At the rev-vdW-DF2 level, MoO₂Cl₂ on the (110) surface of molybdenum precovered with 14.3 zinc atoms per nm² (simulation cell of 1.12 nm² in the surface plane) shows a d(Mo_ads–Zn_surf), shortest of 2.66 Å, a d(Cl_ads–Zn_surf), shortest of 2.46 Å, a d(O_ads–Zn_surf), shortest of 2.06 Å, a maximum Mo–Cl bond distance in the adsorbate of 2.65 Å and a Mo–O bond distance in the adsorbate of 1.76 Å.